First-principles data

formula & symmetry & case & theory & remark & result \\
\hline
LiZrMn2Se6 & P-3m1, #164 & neutral selenium monovacancy (next to 3 Mn), 30-atom supercell & r²SCAN+rVV10 & - & mean outward displacement of first-shell atoms from the defect site 0.140 Å; maximum displacement of a host atom from its unrelaxed position 0.149 Å \\
Ba8GaFe3Se4 & Cm, #8 & - & SevenNet-l3i5 (machine-learned potential) & doubtful: it relaxed to a cell whose proportions differ from the given one's by over 8% & atomic volume 40 A^3/atom \\